Calculated properties

Pt thermal ALD on Pt(111) with Pt(CH2CHCH2)2 as the precursor and O2 as the co-reactant, doses: 10 Pa for 2 s then 100 Pa for 10 s, with 5 s purges; a mean-field microkinetic model on r²SCAN+rVV10//rev-vdW-DF2 (worse than guessing on published processes) (remark: this model missed its lab check; the precursor already loosens a ligand as it lands; the model has no sink for the precursor's carbon, so any that stays limits growth; no growth of Pt, with solid C favoured; that may be false, as this functional puts deposition too far uphill; not yet steady); net growth per cycle (GPC) of Pt at 100 °C: 0.097 atoms/nm²